Computed values

Within r²SCAN+rVV10, the hydroxylated (0001) surface of α-quartz SiO2, initially with 9.7 geminal silanol groups nm⁻², after adsorbing 2.8 HCl nm⁻² (1.44 nm² surface cell) (remark: from a provisional projection) is found to have a mean ICOHP per Cl-H bond, added Cl with 1 H neighbors of -7.40 eV and an avg. Cl-H bond order from ICOBI, added Cl on 1 H of 0.79. hydroxylated α-Al2O3(0001) at 15.3 bridging OH per 100 Å² after adsorbing 4.4 HCl per 100 Å² (1.37 nm² surface cell) was studied in r²SCAN+rVV10 (remark: from a provisional projection), where its mean ICOHP per Cl-H bond, added Cl with 1 H neighbors equals -6.18 eV and its avg. Cl-H bond order from ICOBI, added Cl on 1 H equals 0.67.